1. carbon substituting for oxygen together with added hydrogen near the amorphous HfO2/amorphous InGa3Zn2O8 interface, 1.9 Å deep in a-InGa3Zn2O8, measured from interface 1: HISS (remark: one site in one model; shallow levels aren't counted; the passivant doesn't stay bonded at the defect; includes a wider rearrangement of the stack; its depth differs with its charge) stable charge with the Fermi level at the VBM of amorphous InGa3Zn2O8 7 e, stable charge with the Fermi level at the CBM of amorphous InGa3Zn2O8 5 e
2. Pd2Al3 intermetallic (P-3m1, no. 164), O at a vacancy of Pd near Pd on Al's site, replacing a single Al atom at Wyckoff position 2d: PBEsol (remark: not checked against measurements) formation energy relative to that of interstitial O next to a vacancy of Al, vacancy on the 2d Al site -0.69 eV
3. cubic calcium fluoride, diffusion of interstitial Ta, path: the lowest for long-range travel, charge +2: HSE06 (remark: the supercell may bias an open shell's anisotropy; not checked against measurements) slope of the migration barrier with tensile biaxial strain in the (001) plane (minimum over orientations) -160 meV/%, slope of the migration barrier with tensile biaxial strain in the (001) plane (maximum over orientations) -58 meV/%, slope of the migration barrier with tensile strain under uniaxial stress along [110] (minimum over orientations) -72 meV/%, slope of the migration barrier with tensile strain under uniaxial stress along [110] (maximum over orientations) 30 meV/%
4. SiHCl3 adsorbed on Si-terminated PtSi(011) (axes b < a < c) precovered with 6.3 Cl per nm², 1.58 nm² surface supercell: RPBE//rev-vdW-DF2 (remark: the same calculation in rev-vdW-DF2 missed its lab check on clean surfaces) adsorption energy (negative if bound) 0.24 eV, change in adsorption energy from the clean surface (positive if weaker) 0.01 eV
5. reaction Ru(dmbd)(CO)3* → Ru(dmbd)(CO)2* + CO* on Al-terminated RuAl(100) precovered with 1.2 dmbd per nm², 1.61 nm² cell, dmbd: 2,3-dimethylbutadiene: rev-vdW-DF2 (remark: this method missed its lab check on clean surfaces' barriers; the barrier may be far too high, as the path may not begin at the reactant's lowest pose; the saddle has no imaginary mode on a rigid slab; any barrier to entering the layer is left out) energy of the transition state relative to the gas-phase reactant -0.39 eV
6. amorphous In-Ga mixed oxide with a molar In-to-Ga ratio of 3:1, O atom (bonded to 4 In; 3.51 Å from the defect) at an O vacancy (charge +2; the missing O was bonded to 4 In; nearest metals In at 2.5 Å, In at 2.6 Å, In at 2.7 Å, In at 2.8 Å and Ga at 2.9 Å): r2SCAN (remark: such values missed their lab check; a learned potential made the glass; the sign means little, as η is near 1) quadrupole coupling C_Q of ¹⁷O 3.32 MHz, field-gradient asymmetry η 0.99
7. zirconium silicate (I41/amd, no. 141), W-for-Si substitution (WSi): DD-RSH-CAM (remark: spin-orbit coupling matters here, and is left out; less sure for a partly filled d or f shell) transition level above valence band (+2/+1) 4.29 eV, transition level below conduction band (+2/+1) 3.71 eV, transition level above valence band (+1/0) 5.13 eV, transition level below conduction band (+1/0) 2.87 eV, transition level above valence band (0/-1) 6.30 eV, transition level below conduction band (0/-1) 1.69 eV
8. appearance of Cl⁺ from gaseous PtCl2(CO)2 under electron impact (co-products: PtCl(CO)2 + 2 e⁻): CCSD(T)//ωB97X-D3(BJ) (remark: not checked against measurements) thermochemical threshold energy at 0 K 16.26 eV
9. Cl-adsorbed Pd(100) (θ = 3.3 Cl/nm², initially adsorbate-free surface), removal of one surface atom as Pd(g), surface unit cell of 1.21 nm²: r²SCAN+rVV10 (remark: not checked against measurements; an upper bound; its electronic state is in doubt; r2SCAN+rVV10's magnetism here may be an artefact) removal energy (at the easiest site found, with any ligands taken from the surface) 4.96 eV
10. rhombohedral perovskite lanthanum aluminate, N-Hf pair (NO–HfAl), charge 0, C1 symmetry, local vibrational mode: the only one found about its light atoms, an asymmetric Al-N-Hf stretch: PBEsol at r²SCAN's lattice (remark: its lab check passed, but had no case like this; the structure changed as it relaxed) harmonic wavenumber 942 cm-1
11. the reactant complex of the gas-phase reaction Al(CH3CH(CH3)O)(CH3)2 + Si(NH2)(OSiH3)3 → Al(CH3CH(CH3)O)(CH3)(NH2) + Si(CH3)(OSiH3)3, singlet; second reactant: a molecular model of an amino group on oxide; surface modeled: silicon oxynitride: ωB97X-D3(BJ) entropy at 298 K and 1 bar relative to the separated reactants -259.5 J/(mol K), total Hirshfeld charge on the first reactant's atoms -0.20 e
12. pristine α-Al2O3(0001), surface Al atom (bonded to 3 O, and to Cl of the adsorbate; 0.5 Å above the adsorbate-free surface's top heavy atom) beside the adsorbed product of the step BCl3 → BCl2* + Cl*, θ = 0.73 nm⁻²: PBEsol ΔSCF on r²SCAN+rVV10 geometries (remark: its lab check passed, but had no case like this; its calibration, in a metal, may not carry over; the product may have lower forms) core-level Al 2p3/2 binding energy (from the vacuum level of the adsorbate-free surface, calibrated to one measured line) 77.97 eV